First-principles data

compound  space group  method  result
CeTm₄N₅  I4/m  r²SCAN  net moment without the 4f moments of Tm 0.40 μB per formula unit; magnetisation without the 4f moments of Tm 0.033 T; spin polarisation at Fermi level percent without the 4f moments of Tm 72
K₃Ce₂TmS₆  C2/m  r²SCAN+rVV10  net moment without the 4f moments of Tm 0.00 μB per formula unit